First-principles data

Crystal	System	Method	Remark	Result
clean m-ZrO$_{2}$(-111)	S atom (bonded to H and C, and to Zr of the surface; donating an H bond to O) of intact adsorbed MeSH, adsorbate coverage of 0.75 per nm²	PBEsol ΔSCF on r2SCAN+rVV10 geometries	not checked against measurements; at best metastable, as a reacted form is lower	core-level S 2p3/2 binding-energy shift (relative to S bonded to H and C in gaseous MeSH) -0.95 eV
gaseous diethyl sulfide (Et2S)	S atom (bonded to 2 C), isolated molecule	CCSD(T) with a fixed core hole on r2SCAN+rVV10 geometries	-	S 2p3/2 chemical shift referenced to the sulfur atom bonded to 2 H in the free H$_{2}$S molecule -1.63 eV
pristine p(2×2)-reconstructed Ge(100) with buckled dimers	S atom (in SH; bonded to H, and to Ge of the surface) of the adsorbed product of the step H2S → SH* + H* (H2S dissociates at a bond to H), adsorbate coverage of 0.78 per nm²	PBEsol ΔSCF on r2SCAN+rVV10 geometries	not checked against measurements; the product may have lower forms	S 2p3/2 chemical shift referenced to the sulfur atom bonded to 2 H in the free H$_{2}$S molecule -3.45 eV
bare Si0.5Ge0.5(100), with buckled dimers (p(2×2))	S atom (bonded to 2 H, and to Si of the surface) of intact adsorbed H2S, coverage 0.82 per nm²	r2SCAN ΔSCF on r2SCAN+rVV10 geometries	not checked against measurements; one random arrangement of the alloy; at best metastable, as a reacted form is lower	S 2p3/2 chemical shift referenced to the sulfur atom bonded to 2 H in the free H$_{2}$S molecule -0.86 eV; S 2p3/2 BE shift, initial-state part (reference: S bonded to 2 H in gas-phase H$_{2}$S) 2.52 eV; final-state term of ΔBE(S 2p3/2) vs. gas-phase H$_{2}$S (reference S bonded to 2 H) -3.38 eV